crystal	system	theory	remark	result
clean Ru(0001) surface	C atom (bonded to N and 2 C) of intact adsorbed aniline, adsorbed at an areal density of 0.99/nm²	r²SCAN on r²SCAN+rVV10 geometries	-	C Bader charge (ground state) 0.21 e; final-state partial charge on C from Bader analysis, including the charge of the core hole -0.82 e; Bader electrons gained by the adsorbate upon core-hole creation (overestimates the charge transfer) 0.90
otherwise H-covered 4H-SiC(000-1)	reaction NH3(g) → NH2* + H* (dissociative adsorption) at two neighbouring top atoms (bare C and bare C), 0.98 nm² cell	r²SCAN+rVV10	this method missed its lab check on barriers; a spin crossing wasn't calculated	activation barrier relative to the adsorbed state 0.04 eV; saddle-point energy relative to the separated reactants -0.94 eV; barrier for the reverse reaction 1.96 eV
pair of neutral Cd and Os atoms in vacuum	lowest electronic state found, relative to the separated-atom limit	scalar-relativistic PBE0	not checked against measurements; lacks spin-orbit coupling, which matters here	interatomic potential at 1.8 Å 9.387 eV; interatomic potential at 2 Å 3.571 eV; interatomic potential at 2.2 Å 0.882 eV; interatomic potential at 2.4 Å -0.156 eV; interatomic potential at 2.6 Å -0.431 eV
the gas-phase dissociation HfCpH2 → HfCpH + H	-	B2GP-PLYP-D3(BJ)//ωB97X-D3(BJ)	not checked against measurements; a ground state's spin is unsure; a structure keeps a stray imaginary mode	BDE at 0 K 3.09 eV
HfCl4 + SiH3N(CH3)2 → Hf(N(CH3)2)Cl3 + SiH3Cl (ligand exchange, gas phase)	-	PBE0-D3(BJ)//ωB97X-D3(BJ)	not checked against measurements	298 K reaction enthalpy 20.9 kJ/mol
unfunctionalized hexagonal La2O3(0001)	reaction La* + 3 HCl(g) + 2 PMe3(g) → La vacancy holding 3 H + LaCl3(PMe3)2(g) at a top La atom (originally bonded to 6 O), 1.20 nm^2 surface supercell	r²SCAN+rVV10	not checked against measurements; the last uptake includes an O atom's return to its site	overall ΔE per removed atom -3.25 eV
two-H O-vacancy complex in a-InGaZnO4 cooled at 3×10¹² K s⁻¹	mean of the values at the individual sites	HSE06 + transition-state theory with r²SCAN prefactors	a learned potential made the glass; not checked against measurements; in r2SCAN it would probably ionise first at some sites	log₁₀(k/s⁻¹), 2 M–H → M–H + hydroxyl via the lowest barrier, charge state 0, 100 °C -4.2; log₁₀(k/s⁻¹), 2 M–H → M–H + hydroxyl via the lowest barrier, charge state 0, 250 °C 0.7; log₁₀(k/s⁻¹), 2 M–H → M–H + hydroxyl via the lowest barrier, charge state 0, 400 °C 3.5
clean Ir(111) surface	surface Ir atom (bonded to 9 Ir, and to Ga of the adsorbate; level with the adsorbate-free surface's top heavy atom; one of 2 alike) beside reacted GaCl3 (split into Cl2Ga (on Ir) and Cl (on Ir)), adsorbed at an areal density of 0.98/nm²	r²SCAN on r²SCAN+rVV10 geometries	other products may be lower	Ir Bader charge (ground state) -0.23 e; final-state partial charge on Ir from Bader analysis, including the charge of the core hole -0.37 e; full span of initial-state Ir 4f7/2 XPS shifts within the set of like atoms (highest − lowest) 0.07 eV